According to PBEsol ΔSCF on r2SCAN+rVV10 geometries, a Ga atom (bonded to 3 C, and to N of the surface) of intact adsorbed GaMe3 on TaN(100) (cubic, clean, distorted) (coverage 0.65 per nm²) (remark: not checked against measurements; the thin slab distorts; the surface is metastable, as it has a lower form; the slab is probably too thin, so it may be 0.4 eV off) has a core-level Ga 2p3/2 binding-energy shift (relative to Ga bonded to 3 C in gaseous GaMe3, after adding the adsorbate-free surface's work function) of -2.12 eV.

At the PBEsol ΔSCF on r2SCAN+rVV10 geometries level, a Ga atom (bonded to 3 C, and to O of the surface) of intact adsorbed GaEt3 on β-Si3N4(0001) slab terminated by 6.0 OH and 6.0 NH per square nanometer of surface (coverage 0.67 per nm²) (remark: not checked against measurements; the surface is metastable, as it has a lower form) shows a core-level Ga 2p3/2 binding-energy shift (relative to Ga bonded to 3 C in gaseous GaEt3) of -1.25 eV.

According to r2SCAN ΔSCF on r2SCAN+rVV10 geometries, a Ga atom (in C12H31GaN3; bonded to 3 N, and to O of the surface) of reacted Ga(NEt2)3 (turned into C12H31GaN3 (with H from the slab, on O)) on α-cristobalite SiO2(101) surface with 4.9 single silanol groups per nm² (coverage 0.61 per nm²) (remark: not checked against measurements; other products may be lower) has a core-level Ga 2p3/2 binding-energy shift (relative to Ga bonded to 3 N in gaseous Ga(NEt2)3) of 0.51 eV, an initial-state part of the Ga 2p3/2 shift (relative to Ga bonded to 3 N in gaseous Ga(NEt2)3) of 0.79 eV and a final-state (screening) part of the Ga 2p3/2 shift (relative to Ga bonded to 3 N in gaseous Ga(NEt2)3) of -0.28 eV.

According to HSE06 ΔSCF on r2SCAN+rVV10 geometries, a surface Ga atom (bonded to 4 O; 0.3 Å below the adsorbate-free surface's top heavy atom) beside intact adsorbed hexafluoroacetylacetone (enol) on β-Ga2O3 (010) surface without adsorbates (coverage 0.73 per nm²) (remark: its lab check passed, but had no case like this; the surface is metastable, as it has a lower form; at best metastable, as a reacted form is lower; a bond of the surface opens) has a core-level Ga 2p3/2 binding-energy shift (relative to the substrate's own line) of 0.45 eV.

At the PBEsol ΔSCF on r2SCAN+rVV10 geometries level, a surface Ga atom (bonded to 3 N, and to N of the adsorbate; level with the adsorbate-free surface's top heavy atom; Ga-N 1.91 to 1.96 Å, Ga-adsorbate N 2.03 Å) beside the adsorbed product of the step NH3 → NH2* + H* (NH3 dissociates at a bond to H) on clean GaN(10-10) (coverage 1.01 per nm²) (remark: its lab check passed, but had no case like this; the product may have lower forms) shows a core-level Ga 2p3/2 binding-energy shift (relative to the substrate's own line) of 0.75 eV.

At the HSE06 ΔSCF on r2SCAN+rVV10 geometries level, a surface Ga atom (bonded to 4 O, and to F of the adsorbate; 1.1 Å below the adsorbate-free surface's top heavy atom) beside the adsorbed product of the step O-H* + O-MoF5* → (O)2MoF4* + HF (earlier: MoF6 binds at O-H and loses F as HF) on OH-terminated amorphous InGaZnO4 (6.9 OH nm⁻²) (coverage 0.86 per nm²) (remark: its lab check passed, but had no case like this; one small patch, and a learned potential made the glass; the surface is metastable, as it has a lower form; the product may have lower forms) shows a core-level Ga 2p3/2 binding-energy shift (relative to the substrate's own line) of 0.89 eV.

According to r2SCAN ΔSCF on r2SCAN+rVV10 geometries, a Ga atom (bonded to 3 C, and to O of the surface) of intact adsorbed GaEt3 on bare anatase TiO2(101) (coverage 0.86 per nm²) (remark: not checked against measurements) has a core-level Ga 2p3/2 binding-energy shift (relative to Ga bonded to 3 C in gaseous GaEt3) of -1.51 eV, an initial-state part of the Ga 2p3/2 shift (relative to Ga bonded to 3 C in gaseous GaEt3) of -0.23 eV and a final-state (screening) part of the Ga 2p3/2 shift (relative to Ga bonded to 3 C in gaseous GaEt3) of -1.28 eV.

According to PBEsol ΔSCF on r2SCAN+rVV10 geometries, a Ga atom (in C2H6Ga; bonded to 2 C, and to Si of the surface) of the adsorbed product of the step Si-H* + GaMe3 → Si-GaMe2* + CH4 on dimerized (100) surface of Si0.5Ge0.5 with (2×1) periodicity and one hydrogen atom adsorbed on each dimer atom (coverage 0.82 per nm²) (remark: not checked against measurements; one random arrangement of the alloy; the product may have lower forms) has a core-level Ga 2p3/2 binding-energy shift (relative to Ga bonded to 3 C in gaseous GaMe3) of -1.50 eV.

According to r2SCAN ΔSCF on r2SCAN+rVV10 geometries, a surface Ga atom (bonded to 3 As, and to N of the adsorbate; 0.4 Å below the adsorbate-free surface's top heavy atom) beside intact adsorbed N2H4 on bare GaAs(110) (coverage 0.74 per nm²) (remark: its lab check passed, but had no case like this) has a core-level Ga 2p3/2 binding-energy shift (relative to the substrate's own line) of 0.04 eV, an initial-state part of the Ga 2p3/2 shift (relative to the substrate's own line) of -0.27 eV and a final-state (screening) part of the Ga 2p3/2 shift (relative to the substrate's own line) of 0.31 eV.

According to PBEsol ΔSCF on r2SCAN+rVV10 geometries, a surface Ga atom (bonded to 3 As, and to N of the adsorbate; 0.5 Å below the adsorbate-free surface's top heavy atom) beside intact adsorbed pyridine on clean In0.5Ga0.5As(110) (coverage 0.69 per nm²) (remark: its lab check passed, but had no case like this; the alloy is an ordered stand-in) has a core-level Ga 2p3/2 binding-energy shift (relative to the substrate's own line) of 0.04 eV.